Calculated properties

At the PBEsol level, Mn substituting for Cu at the coincidence interface of Al-terminated θ-CuAl2(001) with Ti(0001) (area per solute 1.08 nm², surface cell ratio 3:15, relative rotation 15°, residual Ti strain 0.1% / -3.6%) (remark: the same calculation in r2SCAN missed its lab check; an idealized interface, with no sites tried inside the Ti; the partner has distorted; the interface was relaxed in a higher electronic state; the conductor would break within itself first; the fracture surfaces are metastable) shows a solute-induced change in the work of separation per solute atom in the Rice-Wang model, solute on the Ti side after fracture (negative = embrittling) of 1.71 eV.

At the r2SCAN level, Sc-site Ti at the commensurate Al3Sc(111)/TiN(111) heterointerface, N-terminated on the TiN side (areal solute density 1/0.87 nm⁻², commensurate 1:4 surface cells, θ = 0°, ε(TiN) = -3.4%, -3.4%) (remark: this method missed its lab check; an idealized interface, with no sites tried inside the TiN; the conductor would break within itself first) shows a solute-induced change in the work of separation per solute atom in the Rice-Wang model, solute on the TiN side after fracture (negative = embrittling) of -2.08 eV and a change in work of separation per unit area, solute on the TiN fracture surface of -0.38 J/m².

According to PBEsol, Ag solute at the Σ7(321)[-111] STGB of fcc Rh (1 solute atom per 0.81 nm²) (remark: only its sign in r2SCAN was checked against measurements) has a free-surface minus interface segregation energy per solute atom (Rice-Wang, negative = embrittling), with the most stable site on either fracture surface of -1.43 eV.

At the r2SCAN level, Zr at the Mo/TiN coincidence phase boundary, (110) plane of Mo against the N-terminated (111) plane of TiN (areal solute density 1/0.98 nm⁻², commensurate 14:13 surface cells, θ = 0.8°, ε(TiN) = 0.2%, -2.7%) (remark: this method missed its lab check; an idealized interface, with no sites tried inside the TiN; the fracture surfaces are metastable) shows a solute-induced change in the work of separation per solute atom in the Rice-Wang model, solute on the Mo side after fracture (negative = embrittling) of 0.28 eV and a change in work of separation per unit area (solute on the Mo fracture surface) of 0.05 J/m².

At the RPBE level, boron substituted on a Si site at the CSL interface between C54-type TiSi2(001) and bcc Ta(110) (solute areal density 1/(1.18 nm²), lattice-matched with 6:15 surface cells at a relative rotation of 10.7°, Ta lattice strained 1.6% and 0.2%, lattice parameters ordered a < b < c) (remark: the same calculation in r2SCAN missed its lab check; an idealized interface, with no sites tried inside the Ta; may depend strongly on the coverage; the conductor would break within itself first) shows a solute-induced change in the work of separation per solute atom in the Rice-Wang model, solute on the TiSi2 side after fracture (negative = embrittling) of -0.26 eV.

According to r2SCAN, W substituting for Ni at the Σ5 (310)[001] symmetric tilt grain boundary in fluorite NiSi2 (one solute atom per 0.92 nm²) (remark: not checked against measurements; may depend strongly on the coverage; the fracture surfaces are metastable; the cut leaves faces that lie above the crystal's plain ones) has a free-surface minus interface segregation energy per solute atom (Rice-Wang, negative = embrittling), with the most stable site on either fracture surface of -0.04 eV, a segregation-induced change in ideal work of fracture per unit area, solute at its most stable site on either fracture surface of -0.01 J/m² and a fracture-surface segregation energy, lowest over the sites of both surfaces, relative to substitutional solute in bulk NiSi2 (negative = attractive) of -0.86 eV.

At the PBEsol level, W in place of Co at the Σ = 5 (310) symmetric tilt grain boundary (tilt axis [001]) in fluorite CoSi2 (1 solute atom per 0.89 nm²) (remark: not checked against measurements; a lower, rearranged form isn't counted; the fracture surfaces are metastable) shows a free-surface minus interface segregation energy per solute atom (Rice-Wang, negative = embrittling), with the most stable site on either fracture surface of -0.55 eV.

According to RPBE, Mg segregated to the coincidence interface between Mo(110) and Si-terminated 3C-SiC(111) (areal solute density 1/0.84 nm⁻², commensurate 6:5 surface cells, θ = 19.5°, ε(SiC) = 2.3%, 0.2%) (remark: the same calculation in r2SCAN missed its lab check; an idealized interface, with no sites tried inside the SiC; includes a transfer of charge that parted faces wouldn't have) has a solute-induced change in the work of separation per solute atom in the Rice-Wang model, solute on the SiC side after fracture (negative = embrittling) of -1.39 eV.

According to RPBE, RuAl(110) / SiO2(0001) α-quartz (O-terminated) coincidence interface containing interstitial B (areal solute density 1/1.26 nm⁻², commensurate 10:6 surface cells, θ = 0°, ε(SiO2) = 1.1%, -1%) (remark: the same calculation in r2SCAN missed its lab check; an idealized interface, with no sites tried inside the SiO2; the partner has distorted; the fracture surfaces are metastable; a lower, rearranged form isn't counted; the host has moments that may be an artifact; the interface was relaxed in a higher electronic state; on the faces it's nearly two separate defects; the conductor would break within itself first; the bare oxygen-rich face may have a lower form) has a solute-induced change in the work of separation per solute atom in the Rice-Wang model, solute on the RuAl side after fracture (negative = embrittling) of -0.57 eV.

According to r2SCAN, N at the Σ5 (310)/[001] symmetric tilt GB in body-centred cubic W (1 solute atom per 0.79 nm²) (remark: only its sign was checked against measurements) has a free-surface minus interface segregation energy per solute atom (Rice-Wang, negative = embrittling), with the most stable site on either fracture surface of -1.58 eV and a segregation-induced change in ideal work of fracture per unit area, solute at its most stable site on either fracture surface of -0.32 J/m².

At the PBEsol level, Mo-site Al at the symmetric tilt grain boundary with (103) boundary plane and [010] tilt axis in C11b MoSi2 (1 solute atom per 0.99 nm²) (remark: not checked against measurements) shows a free-surface minus interface segregation energy per solute atom (Rice-Wang, negative = embrittling), with the most stable site on either fracture surface of -2.55 eV.

According to r2SCAN, B replacing Si at the coincidence interface between tetragonal MoSi2 (110) and body-centred cubic Ta (110) (area per solute 1.06 nm², surface cell ratio 3:7, relative rotation 24.7°, residual Ta strain 1.4% / -3.1%) (remark: this method missed its lab check; an idealized interface, with no sites tried inside the Ta; the conductor would break within itself first) has a solute-induced change in the work of separation per solute atom in the Rice-Wang model, solute on the MoSi2 side after fracture (negative = embrittling) of -0.16 eV and a change in work of separation per unit area, solute on the MoSi2 fracture surface of -0.02 J/m².

According to PBEsol, Au impurity at the Σ9 (221)[1-10] symmetric tilt grain boundary in body-centered cubic Mo (1 solute atom per 0.89 nm²) (remark: only its sign in r2SCAN was checked against measurements) has a free-surface minus interface segregation energy per solute atom (Rice-Wang, negative = embrittling), with the most stable site on either fracture surface of -0.90 eV.

At the r2SCAN level, Al substituting for W at the coincidence interface of tetragonal WSi2(110) with Si-terminated 3C-SiC(111) (one solute atom per 0.71 nm², matched at 4:9 surface cells, rotated by 0.2°, SiC strained by -1.7% and -2.5%) (remark: this method missed its lab check; an idealized interface, with no sites tried inside the SiC) shows a solute-induced change in the work of separation per solute atom in the Rice-Wang model, solute on the WSi2 side after fracture (negative = embrittling) of -1.38 eV and a change in work of separation per unit area, solute on the WSi2 fracture surface of -0.31 J/m².

At the r2SCAN level, Cu on the Si sublattice at the coincidence-site interface of B20 CoSi(001) and O-terminated α-quartz SiO2(0001) (areal solute density 1/1.54 nm⁻², commensurate 8:7 surface cells, θ = 0°, ε(SiO2) = 2.9%, 1.8%) (remark: this method missed its lab check; an idealized interface, with no sites tried inside the SiO2; the partner has distorted; r2SCAN probably overstates its magnetism; the host has moments that may be an artifact; the interface was relaxed in a higher electronic state; the conductor would break within itself first; the fracture surfaces are metastable; the bare oxygen-rich face may have a lower form) shows a solute-induced change in the work of separation per solute atom in the Rice-Wang model, solute on the CoSi side after fracture (negative = embrittling) of -0.45 eV and a change in work of separation per unit area, solute on the CoSi fracture surface of -0.05 J/m².

According to RPBE, P at the coincidence interface of Ru(0001) with N-terminated WC-type TaN(0001) (one solute atom per 1.01 nm², matched at 16:13 surface cells, rotated by 13.9°, TaN strained by 2.2% and 2.2%) (remark: the same calculation in r2SCAN missed its lab check; an idealized interface, with no sites tried inside the TaN; the fracture surfaces are metastable) has a solute-induced change in the work of separation per solute atom in the Rice-Wang model, solute on the TaN side after fracture (negative = embrittling) of -0.18 eV.